DFT results

We ran r2SCAN+D4 on Li2HfI6 (R-3) and found that its net magnetization is 0.00 μB per atom.
We ran optB86b-vdW on ordered Hf0.5Zr0.5S3 (Pm) and found that its net magnetization is 0.00 μB per atom.
When SrAgBi (P63/mmc) is calculated with r2SCAN+rVV10, the net magnetization is 0.00 μB per atom.
We ran r2SCANh on LiAg7Ga8O16 (P1) and found that its net magnetization is 0.00 μB per atom.
We ran DFT-r2SCAN on Ta2GeB (P63/mmc) and found that its net magnetization is 0.00 μB per atom.
When RuAl3 (P42/mnm) is calculated with r2SCAN+rVV10, the net magnetization is 0.00 μB per atom.
When Ti8AlC4 (I4/m) is calculated with DFT-r2SCAN, the net magnetization is 0.00 μB per atom.
When Bi2InSe4 (R-3m) is calculated with optB88-vdW, the net magnetization is 0.00 μB per atom.